First-principles data

In-P bond oxidation in an aqueous medium with Br2 as the oxidizing agent (InP represented by an InCl2(H2O)-PH2 cluster), 3 further explicit waters, etchant at 1 mol/L, multistep oxidation by LC-ωPBE-D3(BJ)/SMD//B3LYP-D4 (remark: this method missed its lab check; no saddle was found, so a constrained structure stands in for it; includes the metal's uptake of water; the metal may hold too few waters) → Gibbs energy of the first transition state relative to the separated reactants (P-Br forms and Br-Br breaks, 25 °C) 17.4 kJ/mol
Y–O bond cleavage in Y(OH)2(H2O)-OY(OH)2(H2O) (a cluster model of Y2O3) by H3PO4 in aqueous solution, 3 further explicit waters, etchant at 1 mol/L, a path on which the metal first binds the new group by PBE0-D3(BJ)/SMD//B3LYP-D4 (remark: this method missed its lab check; no saddle was found, so a constrained structure stands in for it; in ωB97M-V/SMD it lies below a neighboring minimum, so is no barrier from that side; includes the metal's uptake of water; the metal may hold too few waters; forms with a further bridge, which can be much lower, were left out) → Gibbs energy of the first transition state relative to the separated reactants (Y-O forms, 25 °C) -116.7 kJ/mol
OH⁻-induced Si–H bond rupture in Si(SiH3)2F-H (a molecular model of silicon) in aqueous media, 3 further explicit waters, etchant at 1 mol/L, associative path by ωB97M-V/C-PCM//B3LYP-D4 (remark: this method missed its lab check; in ωB97M-V/SMD it lies below a neighboring minimum, so is no barrier from that side) → Gibbs energy of the first transition state relative to the separated reactants (Si-O forms and 2 H transfers, 25 °C) 29.8 kJ/mol
the aqueous cleavage of the Ge-Ge bond of GeF3-GeH3 (a cluster model of germanium) by HF, 3 further explicit waters, etchant at 1 mol/L, associative path by ωB97M-V/SMD//B3LYP-D4 (remark: this method missed its lab check; in ωB97M-V/SMD it lies below a neighboring minimum, so is no barrier from that side) → Gibbs energy of the first transition state relative to the separated reactants (Ge-F forms and H transfer, 25 °C) 26.9 kJ/mol
the aqueous cleavage of the Si-O bond of Si(OH)3-OHf(OH)3 (a cluster model of a silicate of Hf) by HF with H3O⁺, 3 further explicit waters, etchant at 1 mol/L, its parts already together, associative path by ωB97M-V/C-PCM//B3LYP-D4 (remark: this method missed its lab check; a structure keeps a stray imaginary mode; includes the metal's uptake of water; the metal may hold too few waters; forms with a further bridge, which can be much lower, were left out) → Gibbs energy of the first transition state relative to the separated reactants (Si-F forms and H transfer, 25 °C) -66.8 kJ/mol
aqueous oxidation of the Si-Si bond of SiH-Si across the dimer of a nine-atom cage cut from Si(100) and capped with H (a cluster model of silicon) by H2O2, 3 further explicit waters, etchant at 1 mol/L, multistep oxidation by ωB97M-V/SMD//B3LYP-D4 (remark: this method missed its lab check; in ωB97M-V/SMD it lies below a neighboring minimum, so is no barrier from that side) → Gibbs energy of the first transition state relative to the separated reactants (Si-O forms and 2 H transfers, 25 °C) 108.1 kJ/mol
Si–Ge hydrolysis (cluster: Si(GeH3)3-GeH3, model for: SiGe, reagent and solvent: water), 3 further explicit waters, in pure water, direct path with no adduct by ωB97M-V/SMD//B3LYP-D4 (remark: this method missed its lab check; no saddle was found, so a constrained structure stands in for it) → Gibbs energy of the first transition state relative to the separated reactants (Si-O forms, Si-Ge breaks and H transfer, 25 °C) 136.5 kJ/mol
rupture of the Si–F bond on acid (H3O⁺) hydrolysis of SiH3-F in water, 3 further explicit waters, etchant at 1 mol/L, associative path by ωB97M-V/SMD//B3LYP-D4 (remark: this method missed its lab check; no saddle was found, so a constrained structure stands in for it; probably too high, as the hydronium must stay beside the bond) → Gibbs energy of the first transition state relative to the separated reactants (Si-O forms, 25 °C) 50.5 kJ/mol